* rhombohedral Al<sub>6</sub>Ge<sub>5</sub> (space group R-3c, no. 167), As substitutional on Ge (6-fold site), substituted fraction x = 1/30: PBEsol+D3 (remark: doubtful: it includes the strain energy of another functional's geometry) substitution energy 0.02 eV
* MgZnGa4O8 (space group R3m), neutral Ga-on-Mg antisite, 56-atom cell, from the pure elements: HSE06 (remark: doubtful: it includes the strain energy of another functional's geometry) energy of formation 3.51 eV